Calculated properties

MoO₃ in Ama2 by DFT (LDA) (remark: doubtful) → harmonic average of the effective mass of holes over crystal directions 2.801 m_0